r²SCAN gives TaLi$_{5}$O$_{5}$ [C2/c] (temperature: 300 K) an intragrain lattice thermal conductivity along a for a grain size of 100 nm of 2.9 W/m-K, a single-grain lattice thermal conductivity κ$_{l}$ (b axis, 100 nm grain) of 2.6 W/m-K and a lattice thermal conductivity κ$_{L}$ of an individual 100 nm crystallite along the c axis of 2.6 W/m-K.